Computed values

Task: estimate the DFT (r2SCAN) result for the (100) surface of Rb2CdSnTe4 [I-42m] (4.4 Å film).
Answer: electron affinity 3.56 eV

Q: What does hybrid DFT (HSE06) give for the (100) surface of tetragonal AuPt4 [I4/m, tetragonal] (9.4 Å thick film)?
A: The work function is 5.42 eV.

Q: What does hybrid DFT (HSE06) give for V5FeC2 [Pmn21]?
A: The energy of formation is -0.18 eV per atom.

Q: What does DFT (r2SCAN) give for the (100) surface of FeCoGa [I4mm] (4.3 Å film)?
A: The surface energy is 2.05 J/m².